DFT results

orthorhombic K$_2$VF$_7$ in Cmme, #67 / DFT-HSE06 / calculated smallest direct band-gap energy E$_g$,dir: 3.58 eV
SbSBr in Pnma / HSE06+D3 / calculated smallest direct band-gap energy E$_g$,dir: 2.55 eV / D$_{calc}$: 5.13 g/cc / decomposition energy ΔE$_d$ (compound minus competing phases): -38 meV atom⁻¹; vs measured: optical gap = 2.22 eV (optical absorption), density = 4.94 g/cm³ (298 K, X-ray)
rhombohedral AcHO in R$\bar{3}$m, #166 / DFT-HSE06 / calculated smallest direct band-gap energy E$_g$,dir: 4.84 eV
rhombohedral NdOF in R-3m / DFT-HSE06 (remark: 4f levels left out) / calculated smallest direct band-gap energy E$_g$,dir: 6.07 eV